First-principles data

crystal, symmetry, system, functional, remark, result
amorphous InGaZnO_x (In/Ga/Zn molar ratio 1/3/6), -, "O atom (neighbours Zn at 1.96 Å (which has 3 O), Zn at 2.05 Å (4 O), In at 2.19 Å (5 O), In at 2.26 Å (5 O); 2.94 Å from the defect) at an O vacancy holding one H (charge 0; as H on metal; the missing O was bonded to 1 Ga and 3 Zn; nearest metals Zn at 1.5 Å, Zn at 1.9 Å, Zn at 2.3 Å, Ga at 2.5 Å and In at 3.6 Å)", r2SCAN, a learned potential made the glass; it may ionize in a larger cell; this form is never the stable one in HSE06, s-orbital spin population in the atom's PAW sphere 0.005 electrons; spin-up minus spin-down p occupancy of the atom's PAW sphere 0.039 electrons
gaseous BMe2(dmae), -, name: (2-dimethylaminoethoxy)dimethylborane, binary-encounter-Bethe (BEB) theory on G0W0 levels//ωB97X-D3(BJ), this method missed its lab check, peak electron-impact total ionization cross section (TICS) 24.2 Å²
polar o-phase (Pca21) Hf0.5Zr0.5O2 (111) film with 10 layers of metal ions and vacuum on both sides, -, "[001] polar axis, Hf and Zr on alternating atomic planes, coverage per 45 Å² of 1 OH⁻ (positive face) and 1 H⁺ (negative face)", r2SCAN+rVV10, not checked against measurements, cation layer 1–2 spacing (numbering from the +P face) 2.960 Å; cation layer 2–3 spacing (numbering from the +P face) 2.942 Å; cation layer 3–4 spacing (numbering from the +P face) 2.947 Å; cation layer 4–5 spacing (numbering from the +P face) 2.948 Å; cation layer 5–6 spacing (numbering from the +P face) 2.947 Å; cation layer 6–7 spacing (numbering from the +P face) 2.948 Å
oxygen-vacancy–hydrogen complex near the interface of m-HfO2(001) grown on a-SiO2, -, "0.2 Å from interface 1, on the monoclinic HfO2 side", HSE06, one site in one model, "net spin magnetic moment in charge state -1 0.00 μB; d_min of the H atom (bond to Hf, q = -1) 1.926 Å; IAO atomic charge of H for the defect in charge state -1 -0.30 e"
V_O with added S near the a-Al2O3/a-InGa3Zn2O8 interface, -, "d_int = 0.7 Å (in a-Al2O3, from interface #1)", TASK, one site in one model; one charge is only metastable; the defect moves or rebonds away from this site; includes a wider rearrangement of the stack; an unsure charge correction; its depth differs with its charge; the same calculation in HSE06 missed its lab check, thermodynamic charge-state transition energy (+4/+3) measured from the valence band top of amorphous InGa3Zn2O8 -0.09 eV
hydroxylated m-HfO2(001) at a bridging OH coverage of 7.6 nm⁻², -, "O atom (bonded to H and C, and to Hf of the surface; donating an H bond to O) of intact adsorbed EtOH, areal coverage of 0.95 per square nanometer", PBEsol ΔSCF on r2SCAN+rVV10 geometries, not checked against measurements, ΔEB(O 1s) relative to O bonded to H and C in gas-phase EtOH -0.32 eV
CuCl2 (001) surface, -, "reaction Cu(CF3COO)* + Cl* + CF3COOH(g) → Cu(CF3COO)2* + HCl(g) at a top Cu atom (originally bonded to 4 Cl), A = 1.67 nm² per surface cell", rev-vdW-DF2//r2SCAN+rVV10, not checked against measurements; a lower magnetic state may exist; its electronic state is in doubt, reaction energy ΔE for taking up the ligand 0.56 eV
α-cristobalite SiO2(101) at a hydroxyl coverage of 4.9 nm⁻² (one OH per silanol Si), -, "reaction La-O-H* + Zr(NMe2)4 → La-O-Zr(NMe2)3* + HNMe2 (next cycle's ligand exchange; following O-H* + LaCp3 → O-La(C5H5)2* + CpH and then O-La(C5H5)2* + H2O → O-La(C5H5)(OH)* + CpH and then O-La(C5H5)(OH)* + H2O → O-La(OH)2* + CpH; the grafted La is bonded to two O and two OH of the surface), lateral cell size 1.63 nm²", r2SCAN+rVV10, not checked against measurements; includes a rearrangement of the surface; other bonds change too; the starting surface has a lower form, adsorption energy E_ads of the reactant (negative = exothermic) -2.71 eV
rutile SnO2, #136, "Al–Nb defect pair (Al(Sn)–Nb(Sn)), charge +1, spin 1/2, about Cs symmetry, nucleus: O with 1 Al at 1.93 Å and 2 Sn at 2.10 Å, 2.69 Å from the atom with the most spin, mean of 2 alike", r2SCAN on HSE06 geometries, -, oxygen-17 quadrupole coupling constant (QCC) 5.08 MHz; N↑ − N↓ in the atom's Voronoi cell 0.074 electrons
reaction Ni(acac)2* → Ni(CH3C(O)CHC(CH2)O)(acac)* + H* on Ni/Si-terminated NiSi(111) precovered with 5.2 Cl per nm², -, "1.54 nm² cell, acac: acetylacetonate", r2SCAN+rVV10//rev-vdW-DF2, "the same calculation in rev-vdW-DF2 missed its lab check on clean surfaces' barriers; the layer rearranges into a higher form than its reference, and a lower one may exist; the search may have missed a lower arrangement of the layer; it binds differently on the clean surface", difference in gas-referenced transition-state energy between the covered and clean surfaces (covered − clean) 2.18 eV
zero-bias MIM junction of FE Hf0.5Zr0.5O2(001) (Pca2_1) with Mo(110) on both sides, -, "8 cation planes thick, ordered alloy, bcc Mo strained to fit the film, abrupt single-domain model, polarization counted from cubic fluorite, with 1/2 O removed for each outermost cation at its top interface, at the top electrode", PBEsol on r2SCAN+rVV10 geometries, the same calculation in r2SCAN+rVV10 missed its lab check; includes any change in the interface's bonding, n-type SBH difference between polarization states (away from minus toward the electrode) 0.33 eV
clean GaAs(110) surface, -, "recoil ejection of As from the surface, As recoil of 10.06 eV, one trajectory, polar 50° from the outward normal, azimuth random among open directions, As outermost with 3 bonds to surface Ga atoms, 1.35 nm² cell, 0 K", r2SCAN molecular dynamics, -, E⊥(As) at t = 15.84 fs 3.95 eV; E⊥(As) at t = 32.37 fs 3.93 eV; E⊥(As) at t = 48.48 fs 3.25 eV; E⊥(As) at t = 65.7 fs 2.61 eV; E⊥(As) at t = 86.68 fs 1.94 eV; E⊥(As) at t = 112.17 fs 1.36 eV
restructured amorphous Si3N4 surface bearing NH2 and NH following exchange of 3.4 NH2 per nm² for fluorine, -, A = 1.16 nm² per surface cell, HSE06//r2SCAN+rVV10, "a rebuilt layer, which a real surface needn't reach; one patch of a glass that a learned potential made; the starting surface has a lower form", E_CBM − E_vac for the slab's top half -1.47 eV
the aqueous cleavage of the Ge-O bond of Ge(OGeH3)2(OH)-OGeH3 (a cluster model of GeO2) by HF, -, "3 further explicit waters, etchant at 1 mol/L, associative path", ωB97M-V/SMD//B3LYP-D4, this method missed its lab check, ΔEel of the Ge–O bond-breaking transition state TS3 vs. separated reactants -37.9 kJ/mol; relative electronic energy of the product complex (separated reactants set to zero) -42.9 kJ/mol
a-HfO2/a-InGa3Zn2O8 stack, -, O atom (bonded to 4 Hf at 2.05 to 2.80 Å; 3.6 Å from the defect's centre; 3.4 Å into the amorphous HfO2 from the interface) at an O vacancy with added 2 F (charge 0; 0.2 Å into the amorphous HfO2 from the interface) in a stack, r2SCAN ΔSCF on HSE06 geometries, atoms' shifts narrowly missed their lab check; one small model of the interface; includes a wider rearrangement of the stack; a lower structure may be missing, O 1s binding energy shift relative to the average inside the defect-free amorphous HfO2 -0.40 eV
tetragonal Zr2Si (zirconium silicide), #140, "randomly distributed substitutional Zr on Si sites, c = 6.2/100 per lattice site, or 19% relative to Si sites only", PBEsol, -, "r.m.s. atomic displacement √⟨u²⟩ relative to the lattice sites 0.10 Å; peak principal strain w.r.t. the perfect crystal of equal volume, any cell, error up to 2 percentage points 1.7 %"
"wz-CdS (P6_3mc) with 1.39% Ga substitution on the Cd sublattice, 2.8×10²⁰ cm⁻³", -, "periodic dopant array, charge state q = 0, cell fixed to the undoped r2SCAN+rVV10 lattice, no SOC", r2SCAN, the same calculation in HSE06 missed its lab check, calculated Eg(charged) − Eg(neutral) for the undoped host with as many extra electrons in jellium -0.008 eV; optical bandgap increase of the undoped host with as many excess electrons in a homogeneous neutralizing background 0.762 eV; conductivity effective mass of the undoped host with an equal electron concentration in jellium 0.304 m₀; unscreened Drude plasma energy with the dopants replaced by jellium at the same free-electron density 1.12 eV
"aqueous TaO(OH)2-OTaO(OH)2 + HF reaction (Ta–O cleavage, Ta2O5 cluster model)", -, "2 additional explicit water molecules, 1 M etchant, pathway in which the metal first binds the incoming group", LC-ωPBE-D3(BJ)/SMD//B3LYP-D4, "this method missed its lab check; the vibrations don't confirm a saddle; includes the metal's uptake of water; the metal may hold too few waters; forms with a further bridge, which can be much lower, were left out", Gibbs free energy of TS2 (Ta–O bond cleavage) relative to the separated reactants at 25 °C -29.9 kJ/mol
reaction WOCl4(g) + 8/17 (CH3)3CNH2(g) → W(s) + 5/17 CH3CCH(g) + CO(g) + 4/17 N2(g) + 4 HCl(g), -, -, RPBE//rev-vdW-DF2, "this method missed its lab check, putting depositions too far uphill", electronic energy of reaction 4.21 eV; Gibbs free energy change at 200 °C for gaseous reactants and products each at 1 bar 0.97 eV; Gibbs free energy change at 300 °C for gaseous reactants and products each at 1 bar 0.40 eV; Gibbs free energy change at 400 °C for gaseous reactants and products each at 1 bar -0.18 eV
sapphire (Al2O3), -, "substitutional vanadium impurity at the Al site, total magnetization (μB): 2 for q = 0, 3 for q = -1", HISS + one-dimensional multiphonon theory with HSE06 coupling, "such values missed their lab check badly, and real capture can be far faster", "electron capture cross-section σn at 300 K via direct multiphonon emission, defect charge q = 0 before capture 4.5e-24 cm²"
amorphous In-Zn oxide (In:Zn = 1:5), -, "78 O atoms, defect-free, quenched sample 3", HSE06 on r2SCAN geometries, such values missed their lab check; a learned potential made the glass, average absolute nuclear quadrupole coupling constant C_Q of ¹⁷O across all sites 2.48 MHz; mean absolute ¹⁷O C_Q of the 4 OM3 sites (M = metal) 4.61 MHz; mean absolute ¹⁷O C_Q of the 71 OM4 sites (M = metal) 2.35 MHz; mean absolute ¹⁷O C_Q of the 3 OM5 sites (M = metal) 2.63 MHz
gas-phase reaction Sc(OMe)3 + NH3 → Sc(NH2)(OMe)2 + MeOH, -, -, ωB97M-V//PBE0-D3(BJ), not checked against measurements; the saddle lies below the separated products; the reactants first form a complex; the barrier from the reactants' complex may be much higher, "ΔG^‡ at 298 K, 1 bar for one step, referenced to isolated reactants 22 kJ/mol; ΔG^‡ at 500 K, 1 bar for one step, referenced to isolated reactants 52 kJ/mol; ΔG^‡ at 700 K, 1 bar for one step, referenced to isolated reactants 82 kJ/mol"
GaSb (gallium antimonide), -, "Ga–Te defect pair (Ga(Sb)–Te(Sb)), charge -1, atom: Te with 4 Ga at 2.73 to 2.85 Å, part of the defect", r2SCAN ΔSCF, "such values missed their lab check, which had only other elements; one k-point can split like atoms by about 0.3 eV", Te 3d core-level binding energy shift relative to substitutional Te on the Sb site in charge state +1 -0.47 eV; initial-state Te 3d binding-energy shift with respect to the Te_Sb defect with charge +1 -0.47 eV; final-state contribution to the Te 3d core-level shift relative to Te on the Sb site in charge state +1 0.00 eV
wurtzite AlN with Mg on 8.33% of the cation sites and Ti on 8.33% of the cation sites, -, "(0001) film at +1% biaxial strain, one quasi-random Al40Mg4Ti4N48 cell, uniform polarization reversal through the layered hexagonal structure", r2SCAN, not checked against measurements, "polarization switching barrier 256.2 meV per formula unit; relative energy of the reversed state (initial state = 0, dopants not redistributed) 5.6 meV per formula unit; ferroelectric polarization Ps along c, half of the total reversal 2P_s 123.8 μC cm⁻²"